crystal & space group & functional & remark & result \\
\hline
Cu$_2$Ga$_2$TeSe$_3$ & C2 & HSE06 + SOC & - & intrinsic carrier concentration at 900 K 1e+16 cm^-3 \\
Y$_4$MgSe$_7$ & Cm & r²SCAN + SOC & The undoped crystal's own electrons and holes change the coefficient by 10 μV/K or more up to 10¹⁸ per cm³ at 900 K, and the second set's often at heavier doping and lower temperature too. Those values hang on the gap, and on giving electrons and holes the same relaxation time. r2SCAN usually makes a gap too narrow. HSE06 gives these bands a gap of 1.31 eV & intrinsic carrier concentration at 600 K 4.8e+15 cm^-3; intrinsic carrier concentration at 900 K 2e+17 cm^-3 \\
CuIn$_3$P$_2$Te$_2$ & P$\bar{4}$m2 & r²SCAN + SOC & The undoped crystal's own electrons and holes change the coefficient by 10 μV/K or more up to 10¹⁹ per cm³ at 600 K and up to 10¹⁹ at 900 K, and the second set's often at heavier doping and lower temperature too. Those values, of which some even have their sign reversed, hang on the gap, and on giving electrons and holes the same relaxation time. r2SCAN usually makes a gap too narrow. HSE06 gives these bands a gap of 0.66 eV & intrinsic carrier concentration at 300 K 2e+16 cm^-3; intrinsic carrier concentration at 600 K 6.9e+17 cm^-3; intrinsic carrier concentration at 900 K 3.5e+18 cm^-3 \\
Ba$_3$Te$_2$Se & Immm & r²SCAN + SOC & - & intrinsic carrier concentration at 900 K 1.5e+15 cm^-3 \\
ordered Hg$_{0.5}$Zn$_{0.5}$Se & Pmn2$_1$ & HSE06 + SOC & - & intrinsic carrier concentration at 600 K 3.6e+15 cm^-3; intrinsic carrier concentration at 900 K 1.1e+17 cm^-3 \\
In$_3$AsS$_3$ & Cm & r²SCAN + SOC & The undoped crystal's own electrons and holes change the coefficient by 10 μV/K or more up to 10¹⁹ per cm³ at 900 K, and the second set's often at heavier doping and lower temperature too. Those values hang on the gap, and on giving electrons and holes the same relaxation time. r2SCAN usually makes a gap too narrow. HSE06 gives these bands a gap of 1.25 eV & intrinsic carrier concentration at 600 K 1.8e+16 cm^-3; intrinsic carrier concentration at 900 K 4.1e+17 cm^-3 \\
LaP$_5$ (lanthanum pentaphosphide) & P2$_1$/m & HSE06 + SOC & - & intrinsic carrier concentration at 300 K 1.9e+14 cm^-3; intrinsic carrier concentration at 600 K 2.1e+17 cm^-3; intrinsic carrier concentration at 900 K 2.9e+18 cm^-3 \\
AgHgSbSe$_2$ & P2$_1$/m & HSE06 + SOC & - & intrinsic carrier concentration at 300 K 2e+16 cm^-3; intrinsic carrier concentration at 600 K 1.9e+18 cm^-3; intrinsic carrier concentration at 900 K 1.1e+19 cm^-3 \\
Nb$_3$TeCl$_7$ & P$\bar{3}$m1 & r²SCAN + SOC & The undoped crystal's own electrons and holes change the coefficient by 10 μV/K or more up to 10¹⁸ per cm³ at 600 K and up to 10²⁰ at 900 K, and the second set's often at heavier doping and lower temperature too. Those values, of which some even have their sign reversed, hang on the gap, and on giving electrons and holes the same relaxation time. r2SCAN usually makes a gap too narrow. HSE06 gives these bands a gap of 1.57 eV; The holes are so heavy that they may hop rather than move in bands, which the calculation assumes & intrinsic carrier concentration at 600 K 3e+17 cm^-3; intrinsic carrier concentration at 900 K 8.5e+18 cm^-3 \\
Ga$_8$As$_7$N & F$\bar{4}$3m & r²SCAN + SOC & The undoped crystal's own electrons and holes change the coefficient by 10 μV/K or more up to 10²⁰ per cm³ at 300 K, up to 10²⁰ at 600 K and up to 10²⁰ at 900 K, and the second set's often at heavier doping and lower temperature too. Those values, of which some even have their sign reversed, hang on the overlap, and on giving electrons and holes the same relaxation time. r2SCAN can close a real gap. HSE06 gives these bands no gap & intrinsic carrier concentration at 300 K 4.6e+19 cm^-3; intrinsic carrier concentration at 600 K 9.2e+19 cm^-3; intrinsic carrier concentration at 900 K 1.4e+20 cm^-3 \\
Li$_4$Ba$_3$Sb$_4$ & Immm & HSE06 + SOC & - & intrinsic carrier concentration at 300 K 1e+19 cm^-3; intrinsic carrier concentration at 600 K 3.4e+19 cm^-3; intrinsic carrier concentration at 900 K 6.8e+19 cm^-3 \\
LiScS$_2$ & R$\bar{3}$m & r²SCAN + SOC & - & intrinsic carrier concentration at 900 K 2.3e+15 cm^-3 \\
hexagonal trirubidium antimonide & P6$_3$/mmc & HSE06 + SOC & - & intrinsic carrier concentration at 600 K 3.1e+17 cm^-3; intrinsic carrier concentration at 900 K 3.6e+18 cm^-3 \\
Sr$_3$Al$_2$Si$_2$ & Immm & r²SCAN + SOC & The undoped crystal's own electrons and holes change the coefficient by 10 μV/K or more up to 10²¹ per cm³ at 300 K, up to 10²¹ at 600 K and up to 10²¹ at 900 K, and the second set's often at heavier doping and lower temperature too. Those values, of which some even have their sign reversed, hang on the overlap, and on giving electrons and holes the same relaxation time. r2SCAN can close a real gap. HSE06 gives these bands no gap & intrinsic carrier concentration at 300 K 2.2e+21 cm^-3; intrinsic carrier concentration at 600 K 2.2e+21 cm^-3; intrinsic carrier concentration at 900 K 2.2e+21 cm^-3 \\
DyP (dysprosium monophosphide) & Fm$\bar{3}$m & HSE06 & - & intrinsic carrier concentration at 300 K 2.3e+20 cm^-3; intrinsic carrier concentration at 600 K 2.5e+20 cm^-3; intrinsic carrier concentration at 900 K 2.7e+20 cm^-3 \\
RbCu$_2$TaTe$_4$ & Ama2 & HSE06 + SOC & - & intrinsic carrier concentration at 900 K 7.3e+15 cm^-3 \\
La2Ag2O2TeSe & P4mm & r²SCAN + SOC & - & intrinsic carrier concentration at 900 K 5e+15 cm^-3 \\
Zn$_2$Ni$_3$O$_8$ & C2/m & r²SCAN+U + SOC & The undoped crystal's own electrons and holes change the coefficient by 10 μV/K or more up to 10¹⁹ per cm³ at 900 K, and the second set's often at heavier doping and lower temperature too. Those values hang on the gap, and on giving electrons and holes the same relaxation time. HSE06 gives these bands a gap of 2.32 eV & intrinsic carrier concentration at 600 K 2.6e+16 cm^-3; intrinsic carrier concentration at 900 K 1.7e+18 cm^-3 \\
TaRuSb & F$\bar{4}$3m & r²SCAN + SOC & The undoped crystal's own electrons and holes change the coefficient by 10 μV/K or more up to 10¹⁹ per cm³ at 900 K, and the second set's often at heavier doping and lower temperature too. Those values hang on the gap, and on giving electrons and holes the same relaxation time. HSE06 gives these bands a gap of 1.27 eV & intrinsic carrier concentration at 600 K 3.4e+16 cm^-3; intrinsic carrier concentration at 900 K 1e+18 cm^-3 \\
HfZr$_2$Ni$_3$PdAs$_4$ & Pm & r²SCAN + SOC & The undoped crystal's own electrons and holes change the coefficient by 10 μV/K or more up to 10²¹ per cm³ at 300 K, up to 10²¹ at 600 K and up to 10²¹ at 900 K, and the second set's often at heavier doping and lower temperature too. Those values, of which some even have their sign reversed, hang on the overlap, and on giving electrons and holes the same relaxation time. r2SCAN can close a real gap. HSE06 gives these bands no gap & intrinsic carrier concentration at 300 K 3.6e+20 cm^-3; intrinsic carrier concentration at 600 K 4.9e+20 cm^-3; intrinsic carrier concentration at 900 K 7.1e+20 cm^-3 \\
anti-Ruddlesden-Popper Ba$_4$Bi$_2$O & - & HSE06 + SOC & - & intrinsic carrier concentration at 300 K 3.6e+14 cm^-3; intrinsic carrier concentration at 600 K 1.2e+17 cm^-3; intrinsic carrier concentration at 900 K 1.2e+18 cm^-3 \\
InTe (indium(II) telluride) & R$\bar{3}$m & r²SCAN + SOC & The undoped crystal's own electrons and holes change the coefficient by 10 μV/K or more up to 10¹⁸ per cm³ at 600 K and up to 10¹⁹ at 900 K, and the second set's often at heavier doping and lower temperature too. Those values hang on the gap, and on giving electrons and holes the same relaxation time. r2SCAN usually makes a gap too narrow. HSE06 gives these bands a gap of 0.84 eV & intrinsic carrier concentration at 300 K 2.1e+14 cm^-3; intrinsic carrier concentration at 600 K 1.3e+17 cm^-3; intrinsic carrier concentration at 900 K 1.5e+18 cm^-3 \\
GeP$_2$S$_6$ & R3 & r²SCAN + SOC & The undoped crystal's own electrons and holes change the coefficient by 10 μV/K or more up to 10¹⁸ per cm³ at 900 K, and the second set's often at heavier doping and lower temperature too. Those values hang on the gap, and on giving electrons and holes the same relaxation time. r2SCAN usually makes a gap too narrow. HSE06 gives these bands a gap of 1.79 eV & intrinsic carrier concentration at 600 K 3.2e+15 cm^-3; intrinsic carrier concentration at 900 K 3.6e+17 cm^-3 \\
PtS$_2$ (platinum disulphide) & R$\bar{3}$m & HSE06 + SOC & - & intrinsic carrier concentration at 900 K 8.3e+15 cm^-3 \\